Simulation summary

Q: What does the study of a defect (r²SCAN+rVV10, against HSE06's band edges) give for a Sb_Se center in Sn2SiSe4 (P212121)?
A: The formation energy of the defect with the Fermi level at mid-gap, under growth conditions that favour it is 0.89 eV.

Task: estimate the the study of a defect (r²SCAN, against HSE06's band edges) result for a Cl_i center in Y3SbO7 (Cmcm).
Answer: formation energy of the defect with the Fermi level at mid-gap, under growth conditions that favour it 4.04 eV and chlorine interstitial defect formation energy relative to the pure element, with the Fermi level at midgap 2.84 eV

Task: estimate the the study of a defect (r²SCAN, against HSE06's band edges) result for a Hf_Ta center in Cu3TaSe2S2 (F-43m).
Answer: formation energy of the defect with the Fermi level at mid-gap, under growth conditions that favour it 0.33 eV

Q: What does the study of a defect (r²SCAN+rVV10, against HSE06's band edges, with one trapped carrier's self-interaction removed) give for a N_O center in Zr3TiSn4O12 (P1)?
A: The formation energy of the defect with the Fermi level at mid-gap, under growth conditions that favour it is 1.53 eV.

Task: estimate the the study of a defect (r²SCAN+rVV10, against HSE06's band edges) result for a Ge_As center in arsenic monosulfide (AsS) (Pbcn).
Answer: formation energy of the defect with the Fermi level at mid-gap, under growth conditions that favour it 0.56 eV

Q: What does the study of a defect (r²SCAN, against HSE06's band edges) give for an As_Se center in NaCaScSe3 (C2/m)?
A: The formation energy of the defect with the Fermi level at mid-gap, under growth conditions that favour it is 0.83 eV.

Q: What does the study of a defect (r²SCAN+rVV10, against HSE06's band edges) give for a P_S center in Al12C5S8 (I-4)?
A: The formation energy of the defect with the Fermi level at mid-gap, under growth conditions that favour it is 1.52 eV.

Q: What does the study of a defect (r²SCAN, against HSE06's band edges) give for a H_i center in Sr2Sc2O5 (C2/m)?
A: The formation energy of the defect with the Fermi level at mid-gap, under growth conditions that favour it is 0.62 eV.